Simulation summary

compound; symmetry; case; theory; result; experimental value
ZrMnP2S; P21/m; -; r2SCAN+rVV10; "density 4.38 g/cm³; energy above competing phases 199 meV/atom; cohesive energy 4.86 eV/atom; states at Fermi level 0.15 per eV per atom"; -
Zn2OCN2; P3m1; -; r2SCAN+rVV10; "density 4.37 g/cm³; energy above competing phases 53 meV/atom; cohesive energy 4.53 eV/atom"; -
In5Si2; C2/m; -; DFT (r2SCAN); "density 5.90 g/cm³; cohesive energy 3.03 eV/atom; states at Fermi level 0.31 per eV per atom"; -
VO; P-6m2; -; r2SCAN+U; "density 5.66 g/cm³; energy above competing phases 363 meV/atom"; VO (Fm-3m): density 5.758 g/cm³
GaSbTe3; C2/m; no spin; r2SCAN+rVV10; "density 5.62 g/cm³; cohesive energy 2.83 eV/atom"; -
TiInO3; P-1; -; r2SCAN+U; density 5.92 g/cm³; -
Sn2Au7C; P-1; -; DFT (r2SCAN); "density 14.12 g/cm³; states at Fermi level 0.27 per eV per atom"; -
SnNi9; P4/mmm; -; DFT-PBEsol; "density 9.59 g/cm³; energy above competing phases 28 meV/atom; states at Fermi level 1.36 per eV per atom"; -
ZnAuF3; P42/mmc; -; DFT (r2SCAN); "density 6.21 g/cm³; energy above competing phases 197 meV/atom; cohesive energy 3.18 eV/atom"; -
CoWO6B; P-3; -; r2SCAN+U; "density 6.33 g/cm³; energy above competing phases 96 meV/atom"; -
BiInWSe5; P3; -; r2SCAN+rVV10; "density 7.36 g/cm³; energy above competing phases 44 meV/atom; cohesive energy 3.92 eV/atom"; -
CaSiF6; Fm-3m; -; r2SCAN+rVV10; "density 2.51 g/cm³; energy above competing phases 18 meV/atom; cohesive energy 5.30 eV/atom"; CaSiF6 (tetragonal): density 2.662 g/cm³
Ni2InSb3; P2; -; r2SCAN+rVV10; "density 7.30 g/cm³; energy above competing phases 49 meV/atom; cohesive energy 3.68 eV/atom; states at Fermi level 0.35 per eV per atom"; -
BeAl3B6O16H3; R3m; -; DFT (r2SCAN); "density 3.41 g/cm³; energy above competing phases 40 meV/atom; cohesive energy 6.12 eV/atom"; -
WRuLi2O6; R3; -; r2SCAN+U; "density 6.57 g/cm³; energy above competing phases 79 meV/atom; states at Fermi level 0.22 per eV per atom"; -
Cu2Nb2B; Cm; -; DFT (r2SCAN); "density 8.34 g/cm³; energy above competing phases 66 meV/atom; cohesive energy 5.67 eV/atom; states at Fermi level 0.37 per eV per atom"; -
BeB2N2; R-3m; -; DFT (r2SCAN); "density 3.19 g/cm³; cohesive energy 5.77 eV/atom"; -
Fe2Mo2GeSi; Pmc2_1; -; DFT (r2SCAN); "density 8.28 g/cm³; energy above competing phases 72 meV/atom; cohesive energy 5.01 eV/atom; states at Fermi level 0.55 per eV per atom"; -
Ge3As2Se3; P2; -; r2SCAN+rVV10; "density 4.87 g/cm³; energy above competing phases 16 meV/atom; cohesive energy 3.50 eV/atom"; -
SnInSiN3; Pnma; -; r2SCAN+rVV10; "density 5.94 g/cm³; energy above competing phases 94 meV/atom; cohesive energy 4.70 eV/atom"; -
ZrMn2Fe6; I41/amd; -; DFT (r2SCAN); "density 7.29 g/cm³; energy above competing phases 77 meV/atom; cohesive energy 4.46 eV/atom; states at Fermi level 0.99 per eV per atom"; -
In3SbS4; P2_1/m; -; DFT (r2SCAN); "density 4.71 g/cm³; energy above competing phases 22 meV/atom; cohesive energy 3.34 eV/atom"; -
Th3ScP2O3N; P3m1; -; DFT (r2SCAN); "density 7.99 g/cm³; energy above competing phases 33 meV/atom; cohesive energy 7.05 eV/atom"; -
Ca2RuO5; P-1; -; DFT (r2SCAN); "density 3.48 g/cm³; energy above competing phases 99 meV/atom; cohesive energy 5.20 eV/atom"; -